Simulation summary

r2SCAN+rVV10 predicts that a surface Pt atom (bonded to 2 H and 9 Pt; 0.1 Å above the adsorbate-free surface's top heavy atom; one of 2 alike) beside reacted Si2H6 (split into 2 × SiH (on Pt) and 4 × H (on Pt)) on clean Pt(111) surface (areal coverage of 0.94 per square nanometer) (remark: other products may be lower) has a shortest Pt–H bond length of 1.85 Å, a longest Pt–H bond length of 1.87 Å, a min. Pt-Pt bond distance of 2.69 Å and a longest Pt–Pt bond of 2.87 Å.